Simulation summary

At the r2SCAN level, a Ga atom (bonded to 4 O at 1.82 to 1.90 Å) in InGaZnO4 (amorphous, low density, 5.24 g/cm³) (pristine structure from quench run 8) (remark: such values missed their lab check; a learned potential made the glass) shows a quadrupole interaction constant C_Q of the ⁷¹Ga nucleus of 14.5 MHz and an electric field gradient asymmetry parameter of 0.85.